Computed values

formula & space group & system & functional & remark & result \\
\hline
TaAl4 & R-3m & - & optB88-vdW & - & density of states within about 0.2 eV of the Fermi level 0.472 states/eV per atom \\
PbB2SnO6 & R-3, rhombohedral & ε_[0001] = +2%, uniaxial & HSE06 & - & calculated smallest direct gap 5.603 eV \\
AlGaSnI6 & R3, rhombohedral & ε_[1-100] = +1%, uniaxial & r2SCAN+D3(BJ) & - & lowest optical phonon at the zone centre (negative if imaginary) 22.44 cm⁻¹ \\
KRbMg2As2 & P4mm & - & r²SCAN & - & electron effective mass 0.17 m_e \\
IGZO & R3m, rhombohedral & ε_[11-20] = -3%, uniaxial & PBEsol & - & lowest optical phonon at the zone centre (negative if imaginary) 83.67 cm⁻¹ \\
Au2GaSb & R-3m & - & PET-OMAD-S (machine-learned potential) & doubtful: it relaxed to a cell whose proportions differ from the given one's by over 8% & formation energy -0.07 eV/atom \\
tin sesquioxide & P21/c, monoclinic & -1.5% (001) biaxial strain & r²SCAN & - & volume 13.8 Å³/atom \\
Ba2Sr4Ni2SO7 & P-1 & - & PBEsol & doubtful & hole mass (harmonic mean over directions) 4.347 m_e \\
RbKAuAs & P21/m & -1.5% biaxial strain in the (010) plane & r²SCAN & - & lattice constant a 6.138 Å; lattice constant b 6.475 Å; lattice constant c 6.467 Å; density 5.346 g/cm³; mean distance to the nearest neighbour 2.946 Å; shortest distance from Rb to its first shell of neighbours 3.447 Å \\
Pb2GaNbO6 & P4/mmm, tetragonal & - & BEEF-vdW & - & formation energy -1.90 eV/atom \\
Sc3MgAg2 & P4/mmm & - & MS0 & - & formation energy -0.29 eV/atom \\
CaMn2P2 & P-3m1, trigonal & ε_[0001] = +0.75%, uniaxial & SevenNet-l3i5 (machine-learned potential) & - & volume 17.0 Å³/atom \\